Calculated properties

gas-phase ligand exchange between SiHCl2CH2CH3 and Zn(C2H5)2 to form SiHCl(CH2CH3)2 and Zn(C2H5)Cl by PBE0-D3(BJ)//ωB97X-D3(BJ) (remark: not checked against measurements) => activation enthalpy ΔH‡ at 298 K for the singlet pathway from isolated reactants 79.4 kJ/mol
the gas-phase protolysis AlH(CH3)2 + CH3CH2OH → AlH(CH3CH2O)(CH3) + CH4 by CCSD(T)//ωB97X-D3(BJ) (remark: the same calculation in ωB97M-V missed its lab check on activation energies) => activation enthalpy ΔH‡ at 298 K for the singlet pathway from isolated reactants -21.4 kJ/mol
the gas-phase abstraction Sc(acac)3 + CH3 → Sc(CH3C(O)CHC(CH2)O)(acac)2 + CH4, acac: acetylacetonate by PBE0-D3(BJ)//ωB97X-D3(BJ) (remark: the same calculation in ωB97M-V missed its lab check on activation energies) => enthalpy barrier at 298 K with respect to the free reactants on the doublet potential energy surface 20.1 kJ/mol
the gas-phase protolysis TaH(NH2)2Cp2 + NH3 → Ta(NH2)3Cp2 + H2 by PBE0-D3(BJ)//ωB97X-D3(BJ) (remark: the same calculation in ωB97M-V missed its lab check on activation energies) => activation enthalpy ΔH‡ at 298 K for the singlet pathway from isolated reactants 83.0 kJ/mol
gas-phase reaction MoOCl4 + Si(CH3)(OSiH3)3 → Mo(OSi(OSiH3)3)(CH3)Cl4, second reactant: a molecular model of a methyl; surface modeled: a low-k organosilicate by ωB97M-V//ωB97X-D3(BJ) (ωB97X-V for some structures) (remark: not checked against measurements; a lower saddle may exist) => activation enthalpy ΔH‡ at 298 K for the singlet pathway from isolated reactants 205.3 kJ/mol
the gas-phase protolysis RuOF4 + HN(CH3)2 → RuO(N(CH3)2)F3 + HF by CCSD(T)//ωB97X-D3(BJ) (remark: the same calculation in ωB97M-V missed its lab check on activation energies; its basis overbinds saddles with such heavy atoms, so the barrier is probably too low) => activation enthalpy ΔH‡ at 298 K for the singlet pathway from isolated reactants -78.1 kJ/mol
bimolecular gas-phase abstraction step NH2 + Nb(CH3O)5 → NH3 + Nb(CH3O)4(HCHO) by ωB97M-V//ωB97X-D3(BJ) (remark: this method missed its lab check on activation energies) => enthalpy barrier at 298 K with respect to the free reactants on the doublet potential energy surface -20.9 kJ/mol
homogeneous gas-phase protolytic reaction between GaFI2 and HI producing GaI3 and HF by CCSD(T)//ωB97X-D3(BJ) (remark: the same calculation in ωB97M-V missed its lab check on activation energies; its basis overbinds saddles with such heavy atoms, so the barrier is probably too low) => activation enthalpy ΔH‡ at 298 K for the singlet pathway from isolated reactants -11.5 kJ/mol
the gas-phase protolysis ScCp2Cl + N2H4 → Sc(NH2NH)CpCl + CpH by PW6B95-D3(BJ)//ωB97X-D3(BJ) (remark: the same calculation in ωB97M-V missed its lab check on activation energies; the saddle lies below the separated products) => activation enthalpy ΔH‡ at 298 K for the singlet pathway from isolated reactants 53.5 kJ/mol
the gas-phase addition OsO4 + HBr → OsO3(OH)Br by PW6B95-D3(BJ)//ωB97X-D3(BJ) (remark: not checked against measurements) => activation enthalpy ΔH‡ at 298 K for the singlet pathway from isolated reactants 79.3 kJ/mol